Computed values

| compound | case | functional | remark | net Rh growth per cycle (200 °C) [atoms/nm²] |
|---|---|---|---|---|
| rhodium thermal ALD on Rh(111), metal precursor [RhCl(CO)2]2, co-reactant HCHO | doses: 10 Pa for 2 s then 100 Pa for 10 s, with 5 s purges | a mean-field microkinetic model on rev-vdW-DF2 (worse than guessing on published processes) | this model missed its lab check; the model has no sink for the precursor's carbon, so any that stays limits growth; self-limited growth | 5.6 |